Calculated properties

| crystal | symmetry | system | method | remark | -d ln D/d(1/k_BT) at 300 °C, D being the net-transport (not tracer) diffusivity of Al along b [eV] | log₁₀(D_b / cm² s⁻¹) for net Al transport at 100 °C (non-tracer) | log₁₀(D_b / cm² s⁻¹) for net Al transport at 300 °C (non-tracer) | log₁₀(D_b / cm² s⁻¹) for net Al transport at 400 °C (non-tracer) |
|---|---|---|---|---|---|---|---|---|
| Al8 Mo3 | C2/m, monoclinic | 0.2 at.% Al-rich, unit cell with β = 101° | PBEsol + transition-state theory with r2SCAN vibrations | the same calculation in r2SCAN missed its lab check on diffusion in compounds; a lower path may exist | 3.26 | -44.3 | -28.9 | -24.7 |
| Al1 Au1 | P2_1/m, monoclinic | 0.2 at.% Au-rich, unit cell with β = 92° | RPBE + transition-state theory with r2SCAN vibrations | the same calculation in r2SCAN missed its lab check on diffusion in compounds; a lower path may exist | 0.74 | -13.3 | -9.8 | -8.8 |